Computed values

gaseous GeI (name: iodogermylidyne radical) was studied in binary-encounter-Bethe (BEB) theory on G0W0 levels//ωB97X-D3(BJ) (remark: not checked against measurements), where its electron-impact total ionization cross section (TICS) at 50 eV equals 10.3 Å², its electron-impact total ionization cross section (TICS) at 70 eV equals 9.81 Å², its electron-impact total ionization cross section (TICS) at 100 eV equals 8.75 Å², its electron-impact total ionization cross section (TICS) at 200 eV equals 6.14 Å², its electron-impact total ionization cross section (TICS) at 500 eV equals 3.29 Å² and its electron-impact total ionization cross section (TICS) at 1000 eV equals 1.92 Å². Within binary-encounter-Bethe (BEB) theory on G0W0 levels//ωB97X-D3(BJ), gaseous Rh(acac) (name: (acetylacetonato)rhodium) (remark: not checked against measurements; a ground state's spin is unsure; spin-contaminated) is found to have an electron-impact total ionization cross section (TICS) at 50 eV of 23.2 Å², an electron-impact total ionization cross section (TICS) at 70 eV of 24.5 Å², an electron-impact total ionization cross section (TICS) at 100 eV of 24.1 Å², an electron-impact total ionization cross section (TICS) at 200 eV of 19.5 Å², an electron-impact total ionization cross section (TICS) at 500 eV of 11.7 Å² and an electron-impact total ionization cross section (TICS) at 1000 eV of 7.13 Å². Within binary-encounter-Bethe (BEB) theory on G0W0 levels//ωB97X-D3(BJ), gaseous W(CO)5(NMe3) (name: pentacarbonyl(trimethylamine)tungsten) (remark: not checked against measurements) is found to have an electron-impact total ionization cross section (TICS) at 50 eV of 30.5 Å², an electron-impact total ionization cross section (TICS) at 70 eV of 33.0 Å², an electron-impact total ionization cross section (TICS) at 100 eV of 32.7 Å², an electron-impact total ionization cross section (TICS) at 200 eV of 26.8 Å², an electron-impact total ionization cross section (TICS) at 500 eV of 16.2 Å² and an electron-impact total ionization cross section (TICS) at 1000 eV of 9.94 Å². Within binary-encounter-Bethe (BEB) theory on Hartree-Fock orbitals with an ωB97M-V threshold, gaseous CoF(iPr-amd) (name: (N,N'-diisopropylacetamidinato)fluorocobalt) (remark: not checked against measurements; its ionization threshold is unsure) is found to have an electron-impact total ionization cross section (TICS) at 50 eV of 23.7 Å², an electron-impact total ionization cross section (TICS) at 70 eV of 26.1 Å², an electron-impact total ionization cross section (TICS) at 100 eV of 26.3 Å², an electron-impact total ionization cross section (TICS) at 200 eV of 22.0 Å², an electron-impact total ionization cross section (TICS) at 500 eV of 13.5 Å² and an electron-impact total ionization cross section (TICS) at 1000 eV of 8.38 Å². Within binary-encounter-Bethe (BEB) theory on G0W0 levels//ωB97X-D3(BJ), gaseous Mo(iPrCp)2 (name: bis(isopropylcyclopentadienyl)molybdenum) (remark: not checked against measurements) is found to have an electron-impact total ionization cross section (TICS) at 50 eV of 48.4 Å², an electron-impact total ionization cross section (TICS) at 70 eV of 50.3 Å², an electron-impact total ionization cross section (TICS) at 100 eV of 48.3 Å², an electron-impact total ionization cross section (TICS) at 200 eV of 37.6 Å², an electron-impact total ionization cross section (TICS) at 500 eV of 21.8 Å² and an electron-impact total ionization cross section (TICS) at 1000 eV of 13.1 Å². Within binary-encounter-Bethe (BEB) theory on G0W0 levels//ωB97X-D3(BJ), gaseous MoCp(allyl)(CO)2 (name: (allyl)dicarbonyl(cyclopentadienyl)molybdenum) (remark: not checked against measurements) is found to have an electron-impact total ionization cross section (TICS) at 50 eV of 30.8 Å², an electron-impact total ionization cross section (TICS) at 70 eV of 32.6 Å², an electron-impact total ionization cross section (TICS) at 100 eV of 31.8 Å², an electron-impact total ionization cross section (TICS) at 200 eV of 25.4 Å², an electron-impact total ionization cross section (TICS) at 500 eV of 15.0 Å² and an electron-impact total ionization cross section (TICS) at 1000 eV of 9.12 Å². gaseous VHEt3 (name: triethylhydridovanadium) was studied in binary-encounter-Bethe (BEB) theory on Hartree-Fock orbitals with an ωB97M-V threshold (remark: not checked against measurements), where its electron-impact total ionization cross section (TICS) at 50 eV equals 19.6 Å², its electron-impact total ionization cross section (TICS) at 70 eV equals 20.8 Å², its electron-impact total ionization cross section (TICS) at 100 eV equals 20.4 Å², its electron-impact total ionization cross section (TICS) at 200 eV equals 16.2 Å², its electron-impact total ionization cross section (TICS) at 500 eV equals 9.58 Å² and its electron-impact total ionization cross section (TICS) at 1000 eV equals 5.82 Å². gaseous P(OEt)2 (name: diethoxophosphorus) was studied in binary-encounter-Bethe (BEB) theory on G0W0 levels//ωB97X-D3(BJ) (remark: not checked against measurements), where its electron-impact total ionization cross section (TICS) at 50 eV equals 17.2 Å², its electron-impact total ionization cross section (TICS) at 70 eV equals 18.4 Å², its electron-impact total ionization cross section (TICS) at 100 eV equals 18.0 Å², its electron-impact total ionization cross section (TICS) at 200 eV equals 14.5 Å², its electron-impact total ionization cross section (TICS) at 500 eV equals 8.56 Å² and its electron-impact total ionization cross section (TICS) at 1000 eV equals 5.20 Å². gaseous BaI (name: barium monoiodide) was studied in binary-encounter-Bethe (BEB) theory on G0W0 levels//ωB97X-D3(BJ) (remark: not checked against measurements; too low, as an outer core shell is left out), where its electron-impact total ionization cross section (TICS) at 50 eV equals 12.9 Å², its electron-impact total ionization cross section (TICS) at 70 eV equals 11.7 Å², its electron-impact total ionization cross section (TICS) at 100 eV equals 10.1 Å², its electron-impact total ionization cross section (TICS) at 200 eV equals 6.77 Å², its electron-impact total ionization cross section (TICS) at 500 eV equals 3.51 Å² and its electron-impact total ionization cross section (TICS) at 1000 eV equals 2.02 Å². gaseous Fe(allyl) (name: (allyl)iron) was studied in binary-encounter-Bethe (BEB) theory on G0W0 levels//ωB97X-D3(BJ) (remark: not checked against measurements; a ground state's spin is unsure), where its electron-impact total ionization cross section (TICS) at 50 eV equals 11.7 Å², its electron-impact total ionization cross section (TICS) at 70 eV equals 12.3 Å², its electron-impact total ionization cross section (TICS) at 100 eV equals 12.0 Å², its electron-impact total ionization cross section (TICS) at 200 eV equals 9.79 Å², its electron-impact total ionization cross section (TICS) at 500 eV equals 6.00 Å² and its electron-impact total ionization cross section (TICS) at 1000 eV equals 3.72 Å². Within binary-encounter-Bethe (BEB) theory on G0W0 levels//ωB97X-D3(BJ), gaseous Mo(CO)(PF3) (name: carbonyl(trifluorophosphine)molybdenum) (remark: not checked against measurements; a ground state's spin is unsure) is found to have an electron-impact total ionization cross section (TICS) at 50 eV of 15.0 Å², an electron-impact total ionization cross section (TICS) at 70 eV of 16.2 Å², an electron-impact total ionization cross section (TICS) at 100 eV of 16.3 Å², an electron-impact total ionization cross section (TICS) at 200 eV of 13.7 Å², an electron-impact total ionization cross section (TICS) at 500 eV of 8.47 Å² and an electron-impact total ionization cross section (TICS) at 1000 eV of 5.25 Å². gaseous TiCpCl (name: chloro(cyclopentadienyl)titanium) was studied in binary-encounter-Bethe (BEB) theory on G0W0 levels//ωB97X-D3(BJ) (remark: not checked against measurements), where its electron-impact total ionization cross section (TICS) at 50 eV equals 18.5 Å², its electron-impact total ionization cross section (TICS) at 70 eV equals 19.4 Å², its electron-impact total ionization cross section (TICS) at 100 eV equals 18.7 Å², its electron-impact total ionization cross section (TICS) at 200 eV equals 14.8 Å², its electron-impact total ionization cross section (TICS) at 500 eV equals 8.65 Å² and its electron-impact total ionization cross section (TICS) at 1000 eV equals 5.24 Å². gaseous Zr(MeCp)2Me (name: methylbis(methylcyclopentadienyl)zirconium) was studied in binary-encounter-Bethe (BEB) theory on G0W0 levels//ωB97X-D3(BJ) (remark: not checked against measurements), where its electron-impact total ionization cross section (TICS) at 50 eV equals 38.7 Å², its electron-impact total ionization cross section (TICS) at 70 eV equals 40.1 Å², its electron-impact total ionization cross section (TICS) at 100 eV equals 38.5 Å², its electron-impact total ionization cross section (TICS) at 200 eV equals 29.9 Å², its electron-impact total ionization cross section (TICS) at 500 eV equals 17.3 Å² and its electron-impact total ionization cross section (TICS) at 1000 eV equals 10.4 Å². gaseous GeH2(SMe2) (name: (dimethyl sulfide)dihydridogermanium) was studied in binary-encounter-Bethe (BEB) theory on G0W0 levels//ωB97X-D3(BJ) (remark: not checked against measurements), where its electron-impact total ionization cross section (TICS) at 50 eV equals 15.3 Å², its electron-impact total ionization cross section (TICS) at 70 eV equals 15.4 Å², its electron-impact total ionization cross section (TICS) at 100 eV equals 14.3 Å², its electron-impact total ionization cross section (TICS) at 200 eV equals 10.7 Å², its electron-impact total ionization cross section (TICS) at 500 eV equals 5.99 Å² and its electron-impact total ionization cross section (TICS) at 1000 eV equals 3.56 Å². gaseous AlMe2(AsH3) (name: (arsine)dimethylaluminium) was studied in binary-encounter-Bethe (BEB) theory on G0W0 levels//ωB97X-D3(BJ) (remark: not checked against measurements), where its electron-impact total ionization cross section (TICS) at 50 eV equals 16.2 Å², its electron-impact total ionization cross section (TICS) at 70 eV equals 16.2 Å², its electron-impact total ionization cross section (TICS) at 100 eV equals 15.0 Å², its electron-impact total ionization cross section (TICS) at 200 eV equals 11.1 Å², its electron-impact total ionization cross section (TICS) at 500 eV equals 6.20 Å² and its electron-impact total ionization cross section (TICS) at 1000 eV equals 3.67 Å². Within binary-encounter-Bethe (BEB) theory on Hartree-Fock orbitals with an ωB97M-V threshold, gaseous Se(NEtMe)2 (name: bis(ethylmethylamido)selenium) (remark: not checked against measurements) is found to have an electron-impact total ionization cross section (TICS) at 50 eV of 23.1 Å², an electron-impact total ionization cross section (TICS) at 70 eV of 24.5 Å², an electron-impact total ionization cross section (TICS) at 100 eV of 23.8 Å², an electron-impact total ionization cross section (TICS) at 200 eV of 18.8 Å², an electron-impact total ionization cross section (TICS) at 500 eV of 11.0 Å² and an electron-impact total ionization cross section (TICS) at 1000 eV of 6.62 Å². Within binary-encounter-Bethe (BEB) theory on G0W0 levels//ωB97X-D3(BJ), gaseous AlMe(tBu) (name: (tert-butyl)(methyl)aluminium) (remark: not checked against measurements) is found to have an electron-impact total ionization cross section (TICS) at 50 eV of 18.7 Å², an electron-impact total ionization cross section (TICS) at 70 eV of 19.2 Å², an electron-impact total ionization cross section (TICS) at 100 eV of 18.2 Å², an electron-impact total ionization cross section (TICS) at 200 eV of 13.9 Å², an electron-impact total ionization cross section (TICS) at 500 eV of 7.94 Å² and an electron-impact total ionization cross section (TICS) at 1000 eV of 4.76 Å². gaseous SiCpH2 (name: (cyclopentadienyl)dihydridosilicon) was studied in binary-encounter-Bethe (BEB) theory on G0W0 levels//ωB97X-D3(BJ) (remark: not checked against measurements), where its electron-impact total ionization cross section (TICS) at 50 eV equals 16.2 Å², its electron-impact total ionization cross section (TICS) at 70 eV equals 16.7 Å², its electron-impact total ionization cross section (TICS) at 100 eV equals 15.9 Å², its electron-impact total ionization cross section (TICS) at 200 eV equals 12.2 Å², its electron-impact total ionization cross section (TICS) at 500 eV equals 6.97 Å² and its electron-impact total ionization cross section (TICS) at 1000 eV equals 4.18 Å². gaseous Ru(acac)3 (name: tris(acetylacetonato)ruthenium) was studied in binary-encounter-Bethe (BEB) theory on G0W0 levels//ωB97X-D3(BJ) (remark: not checked against measurements), where its electron-impact total ionization cross section (TICS) at 50 eV equals 52.8 Å², its electron-impact total ionization cross section (TICS) at 70 eV equals 56.4 Å², its electron-impact total ionization cross section (TICS) at 100 eV equals 55.5 Å², its electron-impact total ionization cross section (TICS) at 200 eV equals 45.0 Å², its electron-impact total ionization cross section (TICS) at 500 eV equals 26.9 Å² and its electron-impact total ionization cross section (TICS) at 1000 eV equals 16.4 Å². Within binary-encounter-Bethe (BEB) theory on Hartree-Fock orbitals with an ωB97M-V threshold, gaseous Co(acac)(C4H6) (name: (acetylacetonato)(butadiene)cobalt) (remark: not checked against measurements; spin-contaminated) is found to have an electron-impact total ionization cross section (TICS) at 50 eV of 23.2 Å², an electron-impact total ionization cross section (TICS) at 70 eV of 25.3 Å², an electron-impact total ionization cross section (TICS) at 100 eV of 25.3 Å², an electron-impact total ionization cross section (TICS) at 200 eV of 21.1 Å², an electron-impact total ionization cross section (TICS) at 500 eV of 13.0 Å² and an electron-impact total ionization cross section (TICS) at 1000 eV of 8.02 Å². Within binary-encounter-Bethe (BEB) theory on G0W0 levels//ωB97X-D3(BJ), gaseous 4-MeOC6H4NH2 (name: 4-methoxyaniline) (remark: not checked against measurements) is found to have an electron-impact total ionization cross section (TICS) at 50 eV of 20.1 Å², an electron-impact total ionization cross section (TICS) at 70 eV of 21.4 Å², an electron-impact total ionization cross section (TICS) at 100 eV of 20.9 Å², an electron-impact total ionization cross section (TICS) at 200 eV of 16.7 Å², an electron-impact total ionization cross section (TICS) at 500 eV of 9.84 Å² and an electron-impact total ionization cross section (TICS) at 1000 eV of 5.98 Å². Within binary-encounter-Bethe (BEB) theory on G0W0 levels//ωB97X-D3(BJ), gaseous Mn(OH)(Me-amd) (name: (N,N'-dimethylacetamidinato)(hydroxo)manganese) (remark: not checked against measurements) is found to have an electron-impact total ionization cross section (TICS) at 50 eV of 20.0 Å², an electron-impact total ionization cross section (TICS) at 70 eV of 21.5 Å², an electron-impact total ionization cross section (TICS) at 100 eV of 21.4 Å², an electron-impact total ionization cross section (TICS) at 200 eV of 17.6 Å², an electron-impact total ionization cross section (TICS) at 500 eV of 10.7 Å² and an electron-impact total ionization cross section (TICS) at 1000 eV of 6.62 Å². Within binary-encounter-Bethe (BEB) theory on Hartree-Fock orbitals with an ωB97M-V threshold, gaseous MnCp(CO)(CNMe) (name: carbonyl(cyclopentadienyl)(methyl isocyanide)manganese) (remark: not checked against measurements; a ground state's spin is unsure) is found to have an electron-impact total ionization cross section (TICS) at 50 eV of 21.1 Å², an electron-impact total ionization cross section (TICS) at 70 eV of 22.8 Å², an electron-impact total ionization cross section (TICS) at 100 eV of 22.7 Å², an electron-impact total ionization cross section (TICS) at 200 eV of 18.7 Å², an electron-impact total ionization cross section (TICS) at 500 eV of 11.4 Å² and an electron-impact total ionization cross section (TICS) at 1000 eV of 7.03 Å². Within binary-encounter-Bethe (BEB) theory on G0W0 levels//ωB97X-D3(BJ), gaseous Ti(OtBu) (name: (tert-butoxo)titanium) (remark: not checked against measurements; a ground state's spin is unsure) is found to have an electron-impact total ionization cross section (TICS) at 50 eV of 17.8 Å², an electron-impact total ionization cross section (TICS) at 70 eV of 18.6 Å², an electron-impact total ionization cross section (TICS) at 100 eV of 18.0 Å², an electron-impact total ionization cross section (TICS) at 200 eV of 14.2 Å², an electron-impact total ionization cross section (TICS) at 500 eV of 8.39 Å² and an electron-impact total ionization cross section (TICS) at 1000 eV of 5.10 Å².